First-principles data

crystal  space group  system  method  result
CuHf2Bi3  P-4m2  As substituting for Bi (8-fold site), 1 in 12  r2SCAN  a-axis length 4.007 Å; cell parameter along the c axis 8.621 Å; mean distance between the dopant and its 8 nearest neighbours 2.801 Å; atomic volume change ΔΩ/Ω0 -1.996 %
HfNbV2C4  R3m, No. 160  substitutional Mn on the vanadium site (Mn_V) (site 1 of 4), 25% Mn substitution  r2SCAN  a-axis length 3.106 Å; cell parameter along the c axis 59.46 Å; mean distance between the dopant and its 6 nearest neighbours 2.104 Å; atomic volume change ΔΩ/Ω0 -0.343 %
AuCu5Sn5Bi  P1, No. 1  -  r2SCAN  a-axis length 4.212 Å; unit-cell parameter b 5.137 Å; cell parameter along the c axis 11.19 Å
HfPd3Ga2  P-3m1, No. 164  substitutional Li on the Pd site (Li_Pd) (next to 7 Ga, 1 Hf and 6 Pd), 1 of 18 replaced  r2SCAN  a-axis length 4.425 Å; cell parameter along the c axis 11.16 Å; mean distance between the dopant and its 14 nearest neighbours 2.878 Å; atomic volume change ΔΩ/Ω0 0.336 %